Relaxed structures from a DFT study of interstitial H in amorphous In2O3

They can include metastable forms and reference structures, such as a clean host or a free molecule. Learned potentials proposed many of the starting structures, and made any amorphous part.

A periodic cell (1 H, 72 In and 108 O atoms, charge -1), relaxed in r2SCAN:
181
Lattice="13.5484 0 0 0 13.5484 0 0 0 13.5484" pbc="T T T"
In 0.436 2.563 0.035
O 5.172 4.64 0.16
In 9.595 6.353 0.238
In 3.859 11.335 0.272
In 12.911 6.58 0.601
O 11.048 10.835 0.626
O 0.814 11.349 0.733
In 11.304 3.695 0.753
O 1.021 0.721 0.889
O 9.778 8.307 1.01
O 12.88 8.68 1.017
O 2.852 9.538 1.025
In 7.146 4.415 1.058
In 12.512 12.244 1.216
O 3.363 6.523 1.299
O 5.707 11.048 1.315
In 4.677 8.393 1.418
In 9.186 10.4 1.407
In 9.376 0.808 1.579
O 4.342 2.264 1.551
O 11.226 5.707 1.598
In 2.916 0.659 1.71
O 8.23 12.601 1.682
O 0.808 5.974 1.941
O 13.107 3.081 1.96
In 3.938 4.607 2.03
O 8.676 5.26 2.122
O 7.719 2.321 2.195
O 3.197 12.163 2.187
O 10.331 2.602 2.27
O 11.275 13.546 2.321
In 1.749 10.729 2.67
O 5.806 4.364 2.893
In 12.339 9.277 2.96
In 6.715 11.916 3.039
In 5.88 2.066 3.118
O 2.337 3.745 3.054
In 2.008 7.229 3.069
In 7.042 8.095 3.115
O 8.005 10.145 3.103
O 13.226 11.311 3.055
O 5.5 0.041 3.272
In 12.047 1.761 3.316
In 0.375 4.464 3.337
In 10.146 6.421 3.316
O 3.722 8.447 3.322
O 0.849 8.933 3.597
In 8.915 3.478 3.65
O 2.608 0.703 3.818
O 10.855 10.49 3.83
H 4.217 6.844 3.862
O 11.858 7.449 3.873
O 3.762 5.999 4.075
O 8.728 7.602 4.222
In 3.834 12.584 4.261
O 5.38 10.976 4.401
O 12.736 3.336 4.608
In 2.817 2.57 4.665
O 10.108 4.872 4.688
O 2.641 10.835 4.672
In 12.131 12.073 4.696
O 12.762 0.491 4.817
O 0.943 6.123 4.78
O 4.859 2.432 4.868
In 9.146 10.708 4.918
O 9.968 2.026 5.018
O 7.293 3.688 5.007
O 6.016 7.427 4.964
O 7.843 12.456 4.965
In 5.67 5.132 5.106
In 4.489 9.142 5.109
In 1.155 9.636 5.645
In 12.62 6.852 5.685
In 9.132 0.374 5.962
In 11.214 3.674 6
O 0.004 11.309 6.015
O 10.426 12.214 6.036
O 1.543 2.642 6.239
O 3.842 4.483 6.201
In 2.602 6.141 6.15
In 8.125 7.531 6.243
O 2.731 8.267 6.244
O 7.839 9.726 6.151
In 6.197 11.565 6.23
O 4.674 13.137 6.287
In 13.529 1.264 6.555
O 13.1 8.6 6.609
In 5.49 1.678 6.65
O 7.081 5.754 6.917
O 7.498 1.298 6.972
In 7.856 3.716 6.999
O 12.201 5.367 7.043
O 10.241 7.455 6.985
O 5.085 9.847 6.987
O 12.285 2.654 7.562
O 9.758 3.93 7.657
O 1.445 0.21 7.787
In 2.755 3.37 7.788
O 6.025 3.407 7.825
O 1.68 5.323 7.869
In 3.4 13.179 7.945
In 11.479 8.995 7.981
In 0.468 11.815 7.955
O 7.12 12.007 8.006
O 12.558 13.401 8.043
O 4.01 1.682 8.136
O 2.422 10.97 8.117
O 9.699 0.523 8.17
In 3.571 8.931 8.197
In 7.797 10.052 8.258
O 9.875 10.388 8.342
In 10.839 12.262 8.324
O 4.281 6.888 8.354
O 7.765 7.944 8.378
In 10.553 5.948 8.464
In 13.409 4.431 8.597
In 6.264 6.402 8.828
In 7.716 0.226 8.913
O 12.514 10.642 8.863
In 10.605 2.412 9.039
O 1.119 2.803 9.261
O 11.877 7.481 9.374
O 1.854 8.127 9.504
In 0.263 0.875 9.684
In 5.367 3.047 9.747
O 3.493 4.109 9.654
O 11.529 4.379 9.652
In 2.716 6.174 9.655
O 3.716 12.839 9.926
O 4.263 9.695 9.992
O 6.328 1.207 10.141
O 9.206 6.04 10.128
In 2.721 11.045 10.249
O 11.923 1.474 10.321
O 0.793 12.348 10.269
O 8.933 2.612 10.39
O 6.384 4.826 10.408
O 0.421 5.597 10.425
O 7.568 9.978 10.352
In 0.075 7.727 10.525
In 8.579 7.995 10.467
O 10.809 12.28 10.614
O 6.495 7.511 10.712
O 8.092 12.941 10.828
In 12.619 11.294 10.906
In 2.342 3.008 11.076
In 9.107 11.163 11.241
In 8.362 4.459 11.337
O 10.032 9.242 11.34
In 4.861 0.001 11.424
In 5.749 9.492 11.377
O 4.257 2.156 11.466
In 11.918 5.145 11.496
O 1.126 1.367 11.644
O 3.608 6.142 11.566
In 7.95 1.304 11.788
O 13.066 9.473 11.761
In 11.258 0.558 12.02
O 5.324 11.475 12.142
In 5.629 6.247 12.187
O 2.284 10.941 12.226
O 11.461 6.954 12.555
O 12.724 12.686 12.616
O 10.116 4.532 12.664
O 0.937 7.392 12.7
In 1.338 12.995 12.685
O 7.284 3.104 12.803
O 6.252 0.555 12.972
O 2.153 3.777 13.035
O 7.677 5.883 12.972
O 5.306 8.237 13.013
In 11.255 9.03 13.043
O 9.462 0.622 13.066
In 2.292 5.878 13.119
O 8.256 10.714 13.095
In 5.239 2.523 13.232
O 13.011 4.621 13.173
O 3.426 13.365 13.177
O 11.99 2.024 13.262
In 1.09 9.466 13.307
In 6.885 12.162 13.507

A periodic cell (1 H, 72 In and 108 O atoms, charge -1), relaxed in HSE06:
181
Lattice="13.5484 0 0 0 13.5484 0 0 0 13.5484" pbc="T T T"
In 0.448 2.595 0.037
O 5.193 4.639 0.203
In 9.599 6.33 0.244
In 3.868 11.341 0.254
In 12.906 6.575 0.619
O 11.028 10.779 0.69
In 11.307 3.691 0.772
O 0.806 11.33 0.755
O 1.075 0.769 0.854
O 2.863 9.554 0.904
O 9.742 8.286 0.967
O 12.871 8.666 1.03
In 7.14 4.396 1.083
O 3.327 6.514 1.236
In 12.498 12.183 1.231
O 5.715 11.128 1.314
In 4.619 8.356 1.389
In 9.131 10.337 1.373
O 4.355 2.239 1.534
In 9.403 0.793 1.552
O 11.209 5.704 1.614
In 2.943 0.631 1.685
O 8.213 12.648 1.691
O 13.098 3.078 1.969
O 0.763 5.984 1.988
In 3.905 4.653 2.057
O 8.665 5.244 2.124
O 7.67 2.393 2.207
O 3.191 12.137 2.177
O 11.304 0.015 2.26
O 10.315 2.574 2.273
In 1.762 10.691 2.666
O 2.314 3.724 3.04
O 5.729 4.4 2.967
In 1.969 7.256 3.05
In 12.312 9.274 2.968
In 6.724 11.922 3.05
In 5.842 2.077 3.12
In 6.942 8.054 3.142
O 8.02 10.137 3.103
O 13.222 11.3 3.073
O 3.572 8.618 3.215
O 5.515 0.049 3.31
In 12.062 1.739 3.301
In 10.096 6.396 3.324
In 0.358 4.459 3.361
O 0.801 8.931 3.611
In 8.91 3.45 3.674
O 2.617 0.667 3.781
O 11.743 7.487 3.913
O 10.89 10.468 3.933
O 3.495 6.065 4.005
H 4.221 6.732 4.035
In 3.842 12.565 4.246
O 8.586 7.464 4.253
O 5.377 10.967 4.391
In 2.796 2.516 4.613
O 12.717 3.3 4.606
O 10.115 4.847 4.69
O 2.617 10.841 4.682
In 12.154 12.052 4.741
O 12.76 0.48 4.817
O 0.811 6.1 4.81
O 5.695 7.3 4.792
O 4.825 2.426 4.877
In 9.141 10.727 4.92
O 9.929 2.025 5.049
O 7.297 3.689 5.04
In 4.361 9.161 5.039
O 7.827 12.421 4.991
In 5.69 5.124 5.143
In 1.123 9.619 5.644
In 12.522 6.859 5.708
In 9.119 0.363 5.979
In 11.22 3.66 6.013
O 10.421 12.24 6.041
In 2.507 6.13 6.088
O 0.012 11.293 6.051
O 1.574 2.64 6.212
O 3.879 4.587 6.207
O 7.913 9.653 6.167
In 6.154 11.524 6.24
In 8.315 7.516 6.32
O 2.681 8.253 6.251
O 4.667 13.118 6.289
In 13.534 1.278 6.543
In 5.512 1.679 6.629
O 13.087 8.585 6.61
O 7.134 5.82 6.915
O 5.035 9.81 6.906
O 7.479 1.242 6.982
In 7.879 3.763 7.01
O 10.348 7.423 7.001
O 12.209 5.346 7.073
O 12.289 2.642 7.563
In 2.786 3.394 7.749
O 9.768 3.932 7.673
O 1.449 0.223 7.762
O 6.06 3.409 7.805
O 1.708 5.314 7.871
In 3.398 13.22 7.933
In 11.549 9.013 8.016
In 0.493 11.832 7.971
O 7.123 11.958 7.989
O 12.574 13.403 8.027
O 4.023 1.708 8.086
O 2.435 10.986 8.149
O 9.687 0.515 8.189
In 3.58 8.937 8.189
In 7.889 10.055 8.258
O 9.946 10.396 8.322
In 10.863 12.288 8.337
O 4.363 6.944 8.414
O 7.868 7.952 8.416
In 10.615 5.939 8.523
In 13.434 4.43 8.618
In 6.325 6.445 8.842
In 7.697 0.187 8.898
O 12.56 10.654 8.882
In 10.605 2.408 9.05
O 1.139 2.801 9.239
O 11.911 7.497 9.397
O 1.88 8.072 9.5
O 3.517 4.093 9.631
In 2.802 6.17 9.621
In 0.26 0.89 9.67
In 5.403 3.07 9.73
O 11.555 4.357 9.681
O 3.759 12.87 9.9
O 4.269 9.71 9.988
O 6.342 1.222 10.116
O 9.247 6.051 10.156
In 2.766 11.093 10.248
O 0.784 12.389 10.246
O 11.912 1.436 10.307
O 7.595 9.989 10.343
O 8.953 2.638 10.406
O 6.425 4.841 10.382
O 0.396 5.582 10.446
In 0.117 7.705 10.536
In 8.616 8.003 10.502
O 10.829 12.256 10.626
O 6.548 7.525 10.732
O 8.112 12.957 10.809
In 12.65 11.304 10.909
In 2.364 2.986 11.047
In 9.113 11.181 11.247
In 8.38 4.466 11.35
In 4.871 0.021 11.419
O 10.026 9.258 11.377
In 5.764 9.502 11.359
O 4.285 2.176 11.462
In 11.936 5.134 11.523
O 3.662 6.128 11.545
O 1.138 1.369 11.618
In 7.965 1.317 11.763
O 13.063 9.475 11.76
In 11.293 0.566 12.037
O 5.325 11.478 12.135
In 5.665 6.267 12.201
O 2.231 11.003 12.191
O 11.466 6.942 12.573
O 12.727 12.677 12.639
O 10.129 4.529 12.682
O 0.94 7.398 12.694
In 1.336 13.022 12.685
O 7.285 3.103 12.796
O 6.267 0.567 12.938
O 9.484 0.653 13.044
O 2.129 3.802 12.968
In 2.301 5.887 13.045
O 7.685 5.863 12.98
O 5.333 8.248 13.005
In 11.263 9.011 13.052
O 8.254 10.773 13.092
O 12.016 2.069 13.227
In 5.255 2.539 13.23
O 13.01 4.634 13.206
O 3.439 13.357 13.165
In 1.08 9.487 13.28
In 6.876 12.199 13.515

A periodic cell (72 In and 108 O atoms), relaxed in r2SCAN:
180
Lattice="13.5484 0 0 0 13.5484 0 0 0 13.5484" pbc="T T T"
In 0.412 2.574 0.061
O 5.152 4.627 0.214
In 9.623 6.41 0.227
In 3.833 11.355 0.249
O 10.976 10.915 0.504
In 12.866 6.656 0.715
O 0.78 11.37 0.684
In 11.264 3.708 0.841
O 2.747 9.58 0.836
O 0.936 0.699 0.853
O 9.733 8.37 0.908
In 7.11 4.449 1.115
O 12.806 8.744 1.083
O 3.241 6.429 1.24
In 4.317 8.278 1.234
In 12.493 12.215 1.207
In 9.127 10.408 1.253
O 5.697 11.04 1.304
In 9.346 0.772 1.602
O 4.294 2.2 1.566
O 8.19 12.574 1.602
In 2.826 0.615 1.666
O 11.131 5.732 1.663
O 13.056 3.068 1.978
In 3.836 4.571 2.078
O 0.734 6.03 2.054
O 3.113 12.099 2.173
O 10.282 2.568 2.332
O 8.628 5.058 2.336
O 11.259 13.521 2.327
O 7.677 2.106 2.396
In 1.731 10.594 2.644
O 5.739 4.322 2.904
O 2.202 3.606 2.959
O 13.222 11.262 3.032
In 6.731 11.931 3.017
In 5.769 1.934 3.131
O 3.551 8.611 3.089
In 12.338 9.192 3.112
O 8.273 10.316 3.131
In 2.043 7.135 3.226
O 5.368 13.439 3.245
In 12.035 1.743 3.31
In 0.312 4.478 3.372
In 10.064 6.277 3.441
O 2.384 0.631 3.743
In 8.796 3.365 3.738
O 0.836 8.877 3.713
O 11.793 7.322 3.967
In 7.165 8.846 4.046
O 3.541 5.848 4.101
In 3.669 12.612 4.245
O 8.74 7.555 4.317
O 11.054 10.379 4.253
O 5.734 10.548 4.314
O 5.722 7.52 4.515
In 2.703 2.47 4.591
O 12.525 3.434 4.555
O 2.727 10.737 4.655
In 12.248 12.109 4.728
O 12.816 0.55 4.814
O 4.677 2.065 4.847
In 5.591 5.417 4.834
O 0.867 6.029 4.878
O 9.742 4.876 5.03
In 4.267 9.104 4.999
O 7.787 12.463 5.008
O 7.032 3.643 5.132
In 9.294 10.929 5.105
O 9.829 2.111 5.169
In 12.645 6.861 5.799
In 1.193 9.641 5.762
O 7.955 9.596 6.035
O 0.158 11.404 6.011
O 10.459 12.469 6.029
In 8.937 0.478 6.062
In 11.195 3.695 6.099
In 2.655 5.984 6.085
O 1.528 2.697 6.229
O 2.716 8.153 6.217
In 6.075 11.515 6.202
O 4.469 12.831 6.18
O 4.108 4.389 6.292
In 8.574 7.516 6.392
In 13.54 1.277 6.596
In 5.662 2.553 6.565
O 7.055 6.078 6.642
O 13.138 8.632 6.675
In 8.09 4.261 6.792
O 5.094 9.711 6.89
O 7.209 1.214 7.028
O 12.264 5.34 7.144
O 10.513 7.402 7.072
O 12.274 2.645 7.61
O 1.556 0.26 7.79
In 2.765 3.374 7.803
O 9.807 4.037 7.806
O 1.754 5.291 7.866
O 7.115 11.918 7.933
In 3.578 13.49 7.874
In 0.555 11.863 7.979
O 12.618 13.435 8.021
O 4.282 1.914 8.059
O 6.433 3.916 8.088
In 11.563 9.056 8.051
O 9.882 10.416 8.075
O 2.305 10.704 8.125
O 9.591 0.561 8.215
In 3.602 8.866 8.181
In 7.797 9.994 8.213
In 10.835 12.343 8.286
O 4.362 6.849 8.382
O 7.923 7.88 8.428
In 13.463 4.407 8.654
In 10.699 5.951 8.659
In 6.318 6.284 8.791
O 12.483 10.761 8.832
In 7.562 0.186 8.883
In 10.556 2.416 9.097
O 1.176 2.78 9.252
O 11.951 7.528 9.453
O 1.905 8.045 9.525
In 0.261 0.891 9.694
O 3.539 4.099 9.685
In 2.799 6.149 9.67
In 5.446 3.114 9.787
O 11.611 4.34 9.773
O 3.793 12.871 9.803
O 4.304 9.681 9.973
O 6.326 1.263 10.184
O 9.246 6.034 10.233
In 2.781 11.069 10.163
O 0.791 12.388 10.232
O 11.901 1.426 10.298
O 7.568 9.968 10.297
O 8.987 2.627 10.535
O 0.501 5.535 10.498
In 8.575 7.988 10.526
O 6.392 4.846 10.621
In 0.154 7.688 10.573
O 10.751 12.298 10.554
O 6.494 7.505 10.729
O 7.985 12.927 10.82
In 12.586 11.354 10.875
In 2.365 2.995 11.095
In 9.071 11.188 11.203
O 10.041 9.281 11.286
In 4.824 0.026 11.413
In 8.387 4.449 11.447
In 5.77 9.478 11.379
O 4.266 2.165 11.492
O 1.117 1.38 11.639
In 11.983 5.105 11.615
O 3.585 6.169 11.631
O 13.025 9.511 11.71
In 7.933 1.288 11.807
In 11.235 0.607 12.036
O 2.252 11.006 12.128
O 5.26 11.463 12.111
In 5.622 6.205 12.208
O 11.47 6.964 12.601
O 12.683 12.718 12.581
In 1.3 12.991 12.638
O 10.139 4.559 12.745
O 0.874 7.429 12.716
O 7.312 3.076 12.943
O 6.215 0.551 12.97
In 11.255 9.064 13.004
O 8.13 10.66 12.995
O 9.452 0.602 13.083
O 2.146 3.731 13.055
In 2.139 5.818 13.059
O 7.687 5.893 13.1
O 5.443 8.194 13.124
O 11.963 2.168 13.171
In 1.006 9.539 13.212
O 3.392 13.375 13.167
In 5.235 2.524 13.271
O 13.078 4.706 13.306
In 6.824 12.156 13.463
